Computed values

crystal  system  theory  remark  log10 k_fwd (k_fwd in s⁻¹, adsorbed reactant) at 250 °C
OH-terminated amorphous SiO2 (4.1 OH nm⁻²)  reaction [C2H3O2]* + Ru(EtCp)(dmpd) → dmpd* + [C2H3O2]Ru(EtCp)* (Ru(EtCp)(dmpd) = (2,4-dimethylpentadienyl)(ethylcyclopentadienyl)ruthenium) at a full inhibitor layer of acetic acid (bound by AcOH + OH* → C2H3O2* + H2O; 3.4 per nm²), supercell area 1.45 nm², p_gas = 10 Pa  transition-state theory on HSE06-D3(BJ)//r²SCAN+rVV10  not checked against measurements; a higher saddle may lie on the way; crowded by its periodic images; from a constrained structure, not a true saddle; one patch of a glass that a learned potential made; the slab has a lower form; with estimated vibrations  -16.6